{"formula": "C7H16N2O4", "sg": "#4", "xc": "r2SCAN+rVV10 shifted to the HSE06 gap", "lowest photon energy with direct absorption coefficient α_dir ≥ 1 μm⁻¹ [eV]": 6.40, "computed optical absorption onset relative to E_g [eV]": 0.00, "lowest photon energy with direct absorption coefficient α_dir ≥ 10 μm⁻¹ [eV]": 6.48, "direct optical absorption coefficient α at λ = 589 nm [per μm]": 0.00, "ideal PCE at 0.5 μm absorber thickness (direct transitions only) [%]": 0.0}
{"formula": "RbTmSeS", "sg": "#160", "xc": "r2SCAN+rVV10 shifted to the HSE06 gap", "remark": "4f levels left out", "lowest photon energy with direct absorption coefficient α_dir ≥ 1 μm⁻¹ [eV]": 3.76, "computed optical absorption onset relative to E_g [eV]": 0.88, "lowest photon energy with direct absorption coefficient α_dir ≥ 10 μm⁻¹ [eV]": 3.86, "direct optical absorption coefficient α at λ = 589 nm [per μm]": 0.00, "ideal PCE at 0.5 μm absorber thickness (direct transitions only) [%]": 0.3}
{"formula": "Y6Al2SiS14", "sg": "#143", "xc": "r2SCAN shifted to the HSE06 gap", "lowest photon energy with direct absorption coefficient α_dir ≥ 1 μm⁻¹ [eV]": 3.60, "computed optical absorption onset relative to E_g [eV]": 0.17, "lowest photon energy with direct absorption coefficient α_dir ≥ 10 μm⁻¹ [eV]": 4.03, "direct optical absorption coefficient α at λ = 589 nm [per μm]": 0.00, "ideal PCE at 0.5 μm absorber thickness (direct transitions only) [%]": 0.8}
{"formula": "K4V2O5S2", "sg": "#12", "xc": "r2SCAN shifted to the HSE06 gap", "lowest photon energy with direct absorption coefficient α_dir ≥ 1 μm⁻¹ [eV]": 2.99, "computed optical absorption onset relative to E_g [eV]": 0.20, "lowest photon energy with direct absorption coefficient α_dir ≥ 10 μm⁻¹ [eV]": 3.28, "direct optical absorption coefficient α at λ = 589 nm [per μm]": 0.00, "ideal PCE at 0.5 μm absorber thickness (direct transitions only) [%]": 4.4}
{"formula": "LaCr2CmO6", "sg": "#26", "xc": "r2SCAN+U shifted to the HSE06 gap", "lowest photon energy with direct absorption coefficient α_dir ≥ 1 μm⁻¹ [eV]": 4.61, "computed optical absorption onset relative to E_g [eV]": 0.26, "lowest photon energy with direct absorption coefficient α_dir ≥ 10 μm⁻¹ [eV]": 5.16, "direct optical absorption coefficient α at λ = 589 nm [per μm]": 0.00, "ideal PCE at 0.5 μm absorber thickness (direct transitions only) [%]": 0.0}
{"formula": "LiLa2VO6", "sg": "#2", "xc": "r2SCAN shifted to the HSE06 gap", "lowest photon energy with direct absorption coefficient α_dir ≥ 1 μm⁻¹ [eV]": 4.61, "computed optical absorption onset relative to E_g [eV]": 0.14, "lowest photon energy with direct absorption coefficient α_dir ≥ 10 μm⁻¹ [eV]": 5.28, "direct optical absorption coefficient α at λ = 589 nm [per μm]": 0.00, "ideal PCE at 0.5 μm absorber thickness (direct transitions only) [%]": 0.0}
{"formula": "C16H10F10KNO", "sg": "#2", "xc": "r2SCAN+rVV10 shifted to the HSE06 gap", "lowest photon energy with direct absorption coefficient α_dir ≥ 1 μm⁻¹ [eV]": 4.00, "computed optical absorption onset relative to E_g [eV]": 0.44, "lowest photon energy with direct absorption coefficient α_dir ≥ 10 μm⁻¹ [eV]": 4.34, "direct optical absorption coefficient α at λ = 589 nm [per μm]": 0.00, "ideal PCE at 0.5 μm absorber thickness (direct transitions only) [%]": 0.2}
{"formula": "Sr5Ta4O15", "sg": "#164", "xc": "r2SCAN shifted to the HSE06 gap", "lowest photon energy with direct absorption coefficient α_dir ≥ 1 μm⁻¹ [eV]": 5.10, "computed optical absorption onset relative to E_g [eV]": 0.61, "lowest photon energy with direct absorption coefficient α_dir ≥ 10 μm⁻¹ [eV]": 5.50, "direct optical absorption coefficient α at λ = 589 nm [per μm]": 0.00, "ideal PCE at 0.5 μm absorber thickness (direct transitions only) [%]": 0.0}
{"formula": "RbPbCl3", "sg": "R-3", "xc": "r2SCAN+rVV10 shifted to the HSE06 gap", "lowest photon energy with direct absorption coefficient α_dir ≥ 1 μm⁻¹ [eV]": 5.00, "computed optical absorption onset relative to E_g [eV]": 0.40, "lowest photon energy with direct absorption coefficient α_dir ≥ 10 μm⁻¹ [eV]": 5.32, "direct optical absorption coefficient α at λ = 589 nm [per μm]": 0.00, "ideal PCE at 0.5 μm absorber thickness (direct transitions only) [%]": 0.0}
{"formula": "Li2U3V2O15", "sg": "#141", "xc": "r2SCAN shifted to the HSE06 gap + SOC", "lowest photon energy with direct absorption coefficient α_dir ≥ 1 μm⁻¹ [eV]": 3.97, "computed optical absorption onset relative to E_g [eV]": 0.10, "lowest photon energy with direct absorption coefficient α_dir ≥ 10 μm⁻¹ [eV]": 4.53, "direct optical absorption coefficient α at λ = 589 nm [per μm]": 0.00, "ideal PCE at 0.5 μm absorber thickness (direct transitions only) [%]": 0.0}
{"formula": "Na3In(PO4)2", "sg": "#14", "xc": "r2SCAN shifted to the HSE06 gap", "lowest photon energy with direct absorption coefficient α_dir ≥ 1 μm⁻¹ [eV]": 6.38, "computed optical absorption onset relative to E_g [eV]": 0.88, "lowest photon energy with direct absorption coefficient α_dir ≥ 10 μm⁻¹ [eV]": 7.10, "direct optical absorption coefficient α at λ = 589 nm [per μm]": 0.00, "ideal PCE at 0.5 μm absorber thickness (direct transitions only) [%]": 0.0}
{"formula": "CeCd(PO4)2", "sg": "#119", "xc": "r2SCAN shifted to the HSE06 gap", "lowest photon energy with direct absorption coefficient α_dir ≥ 1 μm⁻¹ [eV]": 3.13, "computed optical absorption onset relative to E_g [eV]": 0.06, "lowest photon energy with direct absorption coefficient α_dir ≥ 10 μm⁻¹ [eV]": 3.23, "direct optical absorption coefficient α at λ = 589 nm [per μm]": 0.00, "ideal PCE at 0.5 μm absorber thickness (direct transitions only) [%]": 3.2}
{"formula": "Cs2PbCoBr6", "sg": "#12", "xc": "r2SCAN+U+rVV10 shifted to the HSE06 gap", "lowest photon energy with direct absorption coefficient α_dir ≥ 1 μm⁻¹ [eV]": 4.01, "computed optical absorption onset relative to E_g [eV]": 0.73, "lowest photon energy with direct absorption coefficient α_dir ≥ 10 μm⁻¹ [eV]": 4.60, "direct optical absorption coefficient α at λ = 589 nm [per μm]": 0.00, "ideal PCE at 0.5 μm absorber thickness (direct transitions only) [%]": 0.4}
{"formula": "KMnBr2F", "sg": "#123", "xc": "r2SCAN+U+rVV10 shifted to the HSE06 gap", "lowest photon energy with direct absorption coefficient α_dir ≥ 1 μm⁻¹ [eV]": 5.39, "computed optical absorption onset relative to E_g [eV]": 0.34, "lowest photon energy with direct absorption coefficient α_dir ≥ 10 μm⁻¹ [eV]": 5.66, "direct optical absorption coefficient α at λ = 589 nm [per μm]": 0.00, "ideal PCE at 0.5 μm absorber thickness (direct transitions only) [%]": 0.0}
{"formula": "C22H32CdN12O10", "sg": "#2", "xc": "r2SCAN+rVV10 shifted to the HSE06 gap", "lowest photon energy with direct absorption coefficient α_dir ≥ 1 μm⁻¹ [eV]": 3.85, "computed optical absorption onset relative to E_g [eV]": 0.03, "lowest photon energy with direct absorption coefficient α_dir ≥ 10 μm⁻¹ [eV]": 4.46, "direct optical absorption coefficient α at λ = 589 nm [per μm]": 0.00, "ideal PCE at 0.5 μm absorber thickness (direct transitions only) [%]": 0.1}
{"formula": "RaBrCl", "sg": "#62", "xc": "r2SCAN+rVV10 shifted to the HSE06 gap", "lowest photon energy with direct absorption coefficient α_dir ≥ 1 μm⁻¹ [eV]": 5.95, "computed optical absorption onset relative to E_g [eV]": 0.16, "lowest photon energy with direct absorption coefficient α_dir ≥ 10 μm⁻¹ [eV]": 6.64, "direct optical absorption coefficient α at λ = 589 nm [per μm]": 0.00, "ideal PCE at 0.5 μm absorber thickness (direct transitions only) [%]": 0.0}
{"formula": "Bi3TaO7", "sg": "#20", "xc": "r2SCAN shifted to the HSE06 gap + SOC", "lowest photon energy with direct absorption coefficient α_dir ≥ 1 μm⁻¹ [eV]": 3.13, "computed optical absorption onset relative to E_g [eV]": 0.14, "lowest photon energy with direct absorption coefficient α_dir ≥ 10 μm⁻¹ [eV]": 3.56, "direct optical absorption coefficient α at λ = 589 nm [per μm]": 0.00, "ideal PCE at 0.5 μm absorber thickness (direct transitions only) [%]": 3.0}
{"formula": "Rb2MnBr2Cl2", "sg": "Immm", "xc": "r2SCAN+U+rVV10 shifted to the HSE06 gap", "lowest photon energy with direct absorption coefficient α_dir ≥ 1 μm⁻¹ [eV]": 5.10, "computed optical absorption onset relative to E_g [eV]": 0.46, "lowest photon energy with direct absorption coefficient α_dir ≥ 10 μm⁻¹ [eV]": 5.84, "direct optical absorption coefficient α at λ = 589 nm [per μm]": 0.00, "ideal PCE at 0.5 μm absorber thickness (direct transitions only) [%]": 0.0}
{"formula": "Cs2KV2F7", "sg": "#139", "xc": "r2SCAN+U shifted to the HSE06 gap", "lowest photon energy with direct absorption coefficient α_dir ≥ 1 μm⁻¹ [eV]": 4.34, "computed optical absorption onset relative to E_g [eV]": 0.71, "lowest photon energy with direct absorption coefficient α_dir ≥ 10 μm⁻¹ [eV]": 5.73, "direct optical absorption coefficient α at λ = 589 nm [per μm]": 0.00, "ideal PCE at 0.5 μm absorber thickness (direct transitions only) [%]": 0.0}
{"formula": "Ba2TiS4", "sg": "#14", "xc": "r2SCAN+rVV10 shifted to the HSE06 gap", "lowest photon energy with direct absorption coefficient α_dir ≥ 1 μm⁻¹ [eV]": 3.28, "computed optical absorption onset relative to E_g [eV]": 0.07, "lowest photon energy with direct absorption coefficient α_dir ≥ 10 μm⁻¹ [eV]": 3.58, "direct optical absorption coefficient α at λ = 589 nm [per μm]": 0.00, "ideal PCE at 0.5 μm absorber thickness (direct transitions only) [%]": 2.4}
{"formula": "SrZnO2", "sg": "#152", "xc": "r2SCAN shifted to the HSE06 gap", "lowest photon energy with direct absorption coefficient α_dir ≥ 1 μm⁻¹ [eV]": 3.88, "computed optical absorption onset relative to E_g [eV]": 0.02, "lowest photon energy with direct absorption coefficient α_dir ≥ 10 μm⁻¹ [eV]": 4.56, "direct optical absorption coefficient α at λ = 589 nm [per μm]": 0.00, "ideal PCE at 0.5 μm absorber thickness (direct transitions only) [%]": 0.1}
{"formula": "CsKNa2Te2", "sg": "#99", "xc": "r2SCAN+rVV10 shifted to the HSE06 gap", "lowest photon energy with direct absorption coefficient α_dir ≥ 1 μm⁻¹ [eV]": 2.84, "computed optical absorption onset relative to E_g [eV]": 0.10, "lowest photon energy with direct absorption coefficient α_dir ≥ 10 μm⁻¹ [eV]": 3.69, "direct optical absorption coefficient α at λ = 589 nm [per μm]": 0.00, "ideal PCE at 0.5 μm absorber thickness (direct transitions only) [%]": 6.1}
{"formula": "Fe2HfF8", "sg": "#121", "xc": "r2SCAN+U shifted to the HSE06 gap", "lowest photon energy with direct absorption coefficient α_dir ≥ 1 μm⁻¹ [eV]": 5.39, "computed optical absorption onset relative to E_g [eV]": 1.20, "lowest photon energy with direct absorption coefficient α_dir ≥ 10 μm⁻¹ [eV]": 7.70, "direct optical absorption coefficient α at λ = 589 nm [per μm]": 0.00, "ideal PCE at 0.5 μm absorber thickness (direct transitions only) [%]": 0.0}
{"formula": "Na2BaU2O7", "sg": "#139", "xc": "r2SCAN+U shifted to the HSE06 gap", "lowest photon energy with direct absorption coefficient α_dir ≥ 1 μm⁻¹ [eV]": 5.19, "computed optical absorption onset relative to E_g [eV]": 1.38, "lowest photon energy with direct absorption coefficient α_dir ≥ 10 μm⁻¹ [eV]": 5.31, "direct optical absorption coefficient α at λ = 589 nm [per μm]": 0.00, "ideal PCE at 0.5 μm absorber thickness (direct transitions only) [%]": 0.1}